## hexagonal InGaO3 (P63/mmc, #194), Ni_Ga, site fraction 1/8
HSE06 results
remark: doubtful
calculated widest DOS gap near the Fermi level EF: 1.653 eV
observed: undoped InGaO3 (β-Ga2O3 type, C2/m): band gap = 3.3 eV (approximate)

## Ag2RuBr6, sheet
r²SCAN results
calculated widest DOS gap near the Fermi level EF: 1.307 eV
calculated ε(lowest unoccupied) − ε(highest occupied): 0.000 eV